Within r2SCAN with semicore states, an O atom (bonded to 1 Ga and 3 Zn at 1.91 to 2.19 Å) in low-density amorphous InGaZnO4 (5.53 g/cm³) (defect-free, quenched sample 5) (remark: such values missed their lab check; a learned potential made the glass) is found to have a quadrupole coupling C_Q of ¹⁷O of 4.24 MHz.